Calculated properties

Within r²SCAN, an extra La atom in amorphous Ta75Si25 (relaxed from the largest voids, mean over sites) (remark: a learned potential made the glass) is found to have a Bader charge of La at the saddle point of the lowest-barrier hop of 0.61 e, a volume enclosed by the zero-flux surfaces around La at the lowest-barrier hop's saddle point of 20.0 Å3, a La magmom at the transition state of the easiest hop of 0 Bohr magnetons and a minimum La–neighbour separation at the saddle point of the most facile hop of 2.65 angstrom.